First-principles data

nitronium nitrate (N2O5) (P63/mmc), at 0.5 GPa; HSE06+D3; ΔV/V: -2.385 %
titanium tantalum carbide Ti4TaC5 (I4/m), at 10 GPa; r2SCAN; ΔV/V: -3.302 %
lutetium bismuth oxide Lu2BiO2 (I4/mmm), at 8 GPa; r2SCAN; ΔV/V: -8.221 %
BI3 (P63/m), at 6 GPa; HSE06+D3; ΔV/V: -34.73 %
Cd4HgSe2Te3 (R3m), at 4 GPa; HSE06; ΔV/V: -7.379 %
niobium molybdenum sulfide NbMoS4 (R3m), at 1.5 GPa; r2SCAN+D3(BJ); ΔV/V: -2.865 %
TaRu2 (P6422), at 6 GPa; r2SCAN; ΔV/V: -2.109 %
Ti3Si4C7 (R3m), at 4.5 GPa; r2SCAN; ΔV/V: -2.175 %
strontium platinum gallium silicide SrPtGa2Si (I4mm), at 5 GPa; r2SCAN; ΔV/V: -5.085 %
sodium vanadium telluride Na3VTe4 (R3m), at 6 GPa; PBEsol; ΔV/V: -16.96 %
In4Al3P5As2 (R3m), at 6 GPa; HSE06; ΔV/V: -6.786 %
Cu2InGaS4 (I-42m), at 1.5 GPa; HSE06; ΔV/V: -2.614 %
CuPt-ordered Ga2PAs (R3m), at 2 GPa; r2SCAN; ΔV/V: -2.332 %
barium niobium titanium oxide Ba3Nb2TiO9 (P-3m1), at 10 GPa; r2SCAN; ΔV/V: -4.859 %
HgB2C8N8 (P-3m1), at 0.5 GPa; HSE06+D3; ΔV/V: -2.710 %
Gd3AlO (P-4m2), at 1.5 GPa; PBEsol; ΔV/V: -1.691 %